Simulation summary

- nickel replacing one silicon atom 0.5 Å beneath the C54-phase TiSi₂(131) surface terminated by silicon and titanium, cell edges a₀ < b₀ < c₀, Ni sits off the site in the optimized structure: r2SCAN+rVV10 on rescaled rev-vdW-DF2 geometries (remark: the same calculation in rev-vdW-DF2 missed its lab check on pure metals; metastable, as a structure with a displaced host atom lies lower) substitution energy (Ni taken from ferromagnetic solid Ni, Si returned to solid Si) 0.43 eV, segregation energy (from the like site 4.6 Å deep, negative if this site is favored) -0.82 eV
- Si-terminated ZrSi₂(021) with one Si atom in the surface plane replaced by Ga, cell axes ordered c < a < b: r2SCAN+rVV10 on rescaled rev-vdW-DF2 geometries (remark: the same calculation in rev-vdW-DF2 missed its lab check on pure metals) substitution energy (Ga taken from gaseous GaH3 minus 3/2 H2, Si returned to solid Si) -1.36 eV, segregation energy (from the like site 5.6 Å deep, negative if this site is favored) -0.01 eV